B2 adsorbed on Al/Co-terminated CoAl(110) by rev-vdW-DF2 (remark: the surface itself rearranges) → net Bader charge on the adsorbate -1.87 e, work function change on adsorption (one adsorbate per 0.91 nm²) -0.24 eV, highest harmonic wavenumber of the adsorbate 846 cm-1
Al(CH3CH(CH2)CH3)3I adsorbed on Al/Sc-terminated Al3Sc(111) by rev-vdW-DF2 (remark: an adsorbate has partly split) → net Bader charge on the adsorbate -0.85 e, work function change on adsorption (one adsorbate per 2.03 nm²) -0.07 eV, highest harmonic wavenumber of the adsorbate 3004 cm-1
BI3 adsorbed on hydroxylated α-cristobalite SiO2(101) with 4.9 single Si–OH groups per nm², molecularly adsorbed at 0.61 per nm² by r²SCAN+rVV10 → net Bader charge on the adsorbate 0.10 e, vacuum level shift on adsorption 0.35 eV
SiCl2CH3 adsorbate on IrSi(011) with Si termination, indexed with axes b < a < c by rev-vdW-DF2 → net Bader charge on the adsorbate 0.22 e, work function change on adsorption (one adsorbate per 1.57 nm²) -0.33 eV, highest harmonic wavenumber of the adsorbate 3034 cm-1
SiH3/C54-TiSi2(131) (Si/Ti-terminated, axis convention a < b < c) by rev-vdW-DF2 → net Bader charge on the adsorbate -0.38 e, work function change on adsorption (one adsorbate per 1.11 nm²) 0.22 eV, highest harmonic wavenumber of the adsorbate 2078 cm-1
PH adsorbed on Rh(111) by rev-vdW-DF2 → net Bader charge on the adsorbate 0.18 e, work function change on adsorption (one adsorbate per 1.01 nm²) -0.31 eV, highest harmonic wavenumber of the adsorbate 2246 cm-1
H2O adsorbed on Pt(111), with a quarter layer of O in fcc hollows (2×2), coverage 0.94 per nm², intact by r²SCAN+rVV10 → net Bader charge on the adsorbate 0.11 e, work function change on adsorption -0.54 eV
Ru(10-15) with adsorbed CH3CNHCH2 by rev-vdW-DF2 → net Bader charge on the adsorbate -0.36 e, work function change on adsorption (one adsorbate per 1.35 nm²) -0.62 eV, highest harmonic wavenumber of the adsorbate 3316 cm-1
TaCl5 adsorbed on hydroxylated monoclinic ZrO2(-111), with 4.5 bridging OH per nm², coverage 0.75 per nm², intact by r²SCAN+rVV10 (remark: a bond of the surface opens) → net Bader charge on the adsorbate -0.38 e, vacuum level shift on adsorption 1.20 eV
SiH2(NEt2)2 adsorbed on TiN(111), with a full layer of NH in the places of the next N, molecularly adsorbed at 0.68 per nm² by r²SCAN+rVV10 (remark: an idealized termination) → net Bader charge on the adsorbate -0.01 e, work function change on adsorption 0.32 eV
adsorbed CH2 on silicon-terminated MoSi2(10-11) (hexagonal polymorph) by rev-vdW-DF2 → net Bader charge on the adsorbate -1.23 e, work function change on adsorption (one adsorbate per 1.07 nm²) -0.29 eV, highest harmonic wavenumber of the adsorbate 3046 cm-1
atomic H adsorbed on Mo(321) precovered with 7.2 C per nm², 1.11 nm² cell by rev-vdW-DF2 (remark: the surface itself rearranges) → net Bader charge on the adsorbate -0.40 e, work function change on adsorption 0.11 eV, highest harmonic wavenumber of the adsorbate 1364 cm-1
H2O adsorbed at the a-Al2O3 surface with an F density of 7.2 per nm², molecularly adsorbed at 0.90 per nm² by r²SCAN+rVV10 (remark: one small patch, and a learned potential made the glass; the surface is metastable, as it has a lower form; a bond of the surface opens) → net Bader charge on the adsorbate 0.02 e, vacuum level shift on adsorption -0.48 eV
NO on Si-precovered (16.1 nm⁻²), Si-terminated CoSi2(111), 1.12 nm² of surface per periodic cell by rev-vdW-DF2 → net Bader charge on the adsorbate -2.30 e, work function change on adsorption 0.04 eV, highest harmonic wavenumber of the adsorbate 806 cm-1
adsorbed PH2 on Si-terminated NiSi2(111) by rev-vdW-DF2 → net Bader charge on the adsorbate -0.39 e, work function change on adsorption (one adsorbate per 1.15 nm²) -0.01 eV, highest harmonic wavenumber of the adsorbate 2276 cm-1
CH3F adsorbed on bare cubic TaN(100), distorted, coverage 0.65 per nm², intact by r²SCAN+rVV10 (remark: the thin slab distorts; the surface is metastable, as it has a lower form; at best metastable, as a reacted form is lower in r2SCAN+rVV10) → net Bader charge on the adsorbate -0.02 e, work function change on adsorption -0.46 eV
Cu(CH3C(O)CHC(CH2)O)(acac) adsorbed on Cu(111), acac: acetylacetonate by rev-vdW-DF2 → net Bader charge on the adsorbate -1.08 e, work function change on adsorption (one adsorbate per 1.41 nm²) -0.84 eV, highest harmonic wavenumber of the adsorbate 3081 cm-1
HfN adsorbed on Hf/N-terminated HfN(100) by rev-vdW-DF2 (remark: the program warned about an electronic state) → net Bader charge on the adsorbate -0.47 e, work function change on adsorption (one adsorbate per 1.03 nm²) 0.50 eV, highest harmonic wavenumber of the adsorbate 759 cm-1
SiI2N(C(CH3)(NCH3))(CH3) on a δ-Ni2Si(100) surface with an outermost Ni layer (Miller indices for b < a < c) by rev-vdW-DF2 (remark: some starts fell apart, so it may be short-lived) → net Bader charge on the adsorbate -0.12 e, work function change on adsorption (one adsorbate per 1.05 nm²) -1.03 eV, highest harmonic wavenumber of the adsorbate 3075 cm-1
ZrCl4 on anatase TiO2(101) with a fluorinated surface of 5.2 terminal F and 5.2 bridging F per nm², molecularly adsorbed at 0.86 per nm² by r²SCAN+rVV10 → net Bader charge on the adsorbate 0.04 e, vacuum level shift on adsorption 0.58 eV
PH3 adsorbed on the bare (110) facet of W, molecularly adsorbed at 0.88 per nm² by r²SCAN+rVV10 (remark: at best metastable, as a reacted form is lower in r2SCAN+rVV10) → net Bader charge on the adsorbate -0.02 e, work function change on adsorption -0.54 eV
Ni(acac)2 adsorbed on Al/Ni-terminated NiAl(110) precovered with 12.2 Al per nm², 1.64 nm² cell, acac: acetylacetonate by rev-vdW-DF2 (remark: an adsorbed state may be short-lived) → net Bader charge on the adsorbate -4.86 e, work function change on adsorption -0.71 eV, highest harmonic wavenumber of the adsorbate 3063 cm-1
MoO2Cl2 adsorbed on the bare (111) facet of Ir, molecularly adsorbed at 0.98 per nm² by r²SCAN+rVV10 (remark: partly dissociated, with a bond stretched by over 18%; at best metastable, as a reacted form is lower in r2SCAN+rVV10) → net Bader charge on the adsorbate -0.43 e, work function change on adsorption 0.20 eV
CC(O)CHCO adsorbed on Co(0001) by rev-vdW-DF2 → net Bader charge on the adsorbate -1.44 e, work function change on adsorption (one adsorbate per 0.85 nm²) 0.11 eV, highest harmonic wavenumber of the adsorbate 3073 cm-1
AlMe2Cl adsorbed on graphite(0001), coverage 0.77 per nm², intact by r²SCAN+rVV10 → net Bader charge on the adsorbate -0.01 e, work function change on adsorption 0.24 eV
CH3CH adsorbed on Si-terminated ZrSi2(021) (axes c < a < b) by rev-vdW-DF2 → net Bader charge on the adsorbate -1.04 e, work function change on adsorption (one adsorbate per 0.92 nm²) -0.24 eV, highest harmonic wavenumber of the adsorbate 2986 cm-1
SiH2I adsorbed on Ru/Si-terminated CsCl-type RuSi(110) by rev-vdW-DF2 → net Bader charge on the adsorbate 0.11 e, work function change on adsorption (one adsorbate per 0.97 nm²) -0.16 eV, highest harmonic wavenumber of the adsorbate 2113 cm-1
HCl adsorbed on β-Si3N4(0001) with 6.0 Si-H and 6.0 NH per nm², coverage 0.67 per nm², intact by r²SCAN+rVV10 → net Bader charge on the adsorbate -0.09 e, vacuum level shift on adsorption 0.52 eV
HfCp(NMe2)3 adsorbed on Si(111), with one CH3 on each top Si atom, coverage 0.87 per nm², intact by r²SCAN+rVV10 → net Bader charge on the adsorbate 0.00 e, vacuum level shift on adsorption -0.03 eV
aniline adsorbed on Si0.5Ge0.5(100)-(2×1), with one H on each dimer atom, molecularly adsorbed at 0.82 per nm² by r²SCAN+rVV10 (remark: one random arrangement of the alloy) → net Bader charge on the adsorbate 0.00 e, vacuum level shift on adsorption -0.05 eV